DFT results

| Compound | Case | Theory | Remark | Result |
|---|---|---|---|---|
| surface step MoO2I2* + Si* → MoO2I* + SiI* on the (110) face of molybdenum | - | harmonic transition-state theory on RPBE//rev-vdW-DF2 | a bond is so stretched that an adsorbate may be little more than its pieces | log₁₀(k_−1/s⁻¹), reverse step, per site with θ = 1 for each reacting adsorbate, T = 300 °C 7.1 |
| step N2H4* + O* → NH2NH* + OH* on Ru(0001) with a preadsorbed O coverage of 5.9 nm⁻² | slab cell with a surface area of 1.02 nm² | harmonic transition-state theory on RPBE//rev-vdW-DF2 | - | log₁₀(k_−1/s⁻¹), reverse step, per site with θ = 1 for each reacting adsorbate, T = 300 °C 9.9 |
| the reaction Mo(PF3)6* → Mo(PF3)5* + PF3* on Si-terminated hexagonal MoSi2(10-11) | - | harmonic transition-state theory on RPBE//rev-vdW-DF2 | - | log₁₀(k_−1/s⁻¹), reverse step, per site with θ = 1 for each reacting adsorbate, T = 300 °C 6.3; log10 of the probability of reaction per surface impingement from the gas at 300 °C -21.1 |
| surface step cyclo[CH(SiCl2)CHCHCHCH]* → (Cp)* + SiCl2* on the Si-terminated C54-TiSi2(111) surface | - | harmonic transition-state theory on rev-vdW-DF2 | this method missed its lab check on barriers; the surface itself rearranges | log₁₀(k_−1/s⁻¹), reverse step, per site with θ = 1 for each reacting adsorbate, T = 300 °C 9.0 |